[r²SCAN] YNiAl2 (100) surface in Cmmm, 10.4 Å thick: work function Φ = 4.23 eV
[r²SCAN] Fe2NiZnN in P4/mmm: DOS near EF (about ±0.4 eV) = 0.517 states/eV per atom, spin polarization near EF = -58.00 %, largest local spin magnetic moment μ_spin = 2.473 μB
[HSE06] Sr3Ga3N5 in P-1: calculated largest gap near EF = 2.587 eV, calculated occupied-unoccupied gap = 2.587 eV
[HSE06] MgLaCu2Si2 in C2/m, Au_{Cu}, on 1 of 8 sublattice sites: DOS near EF (about ±0.4 eV) = 0.297 states/eV per atom
[PBEsol] Fe3B in Pnma, (010) surface, 16.3 Å film: work function Φ = 4.01 eV
[HSE06] Ba2ZnO3 in C2/c, Y_{Ba} (site 1 of 2), on 1 of 8 sublattice sites (remark: doubtful): total magnetization of the cell = 0.500 μB, largest local spin magnetic moment μ_spin = 0.036 μB
[LDA] InGaS3 in Cc: hole effective mass (harmonic mean over directions) = 0.542 m_0
[r²SCAN] Mg4YPt2 (001) surface in P4_2/mnm, 11.1 Å thick: surface energy per unit area = 1.15 J/m²
[optB88-vdW] Au3Cu2 in C2/m (remark: doubtful: it includes the strain energy of another functional's geometry): ΔEf = -0.03 eV atom⁻¹
[r²SCAN] YAl (110) surface in Pm-3m, 7.6 Å thick: work function Φ = 3.73 eV
[rev-vdW-DF2] orthorhombic thallium monobromide, 2D form, layer count 2: calculated min. direct gap = 2.475 eV [experimental value: bulk TlBr (CsCl structure, Pm-3m): smallest direct gap 3.02 eV (4.2 K, X6+ to X6-)]
[PET-OMAD-S (machine-learned potential)] SnHgS2 in R-3m: ΔEf = -0.28 eV atom⁻¹